## transition state of the gas-phase reaction Mo(N(CH3)2)4 + Si(NH2)4 → Mo(N(CH3)2)3(NH2) + Si(NH2)3(N(CH3)2), singlet path, step 1 of 2; second reactant: a molecular model of an amino group; surface modeled: silicon nitride
ωB97X-D3(BJ) results
r(Si–N) for the bond made in the reaction: 2.89 Å
Mayer bond order for the silicon–nitrogen bond established in the course of the reaction: 0.04

## the second intermediate in the aqueous cleavage of the Si-N bond of Si(NHSiH3)2(OH)-NHSiH3 (a cluster model of silicon nitride) by F⁻ with NH4⁺, 3 further explicit waters, etchant at 1 mol/L, its parts already together, associative path; at this point: adduct
B3LYP-D4/C-PCM results
Si-N bond distance (bond to the leaving group): 2.022 Å
Si-F bond length (entering group): 1.737 Å
angle between the newly bound group and the leaving group at the reaction center: 179 degrees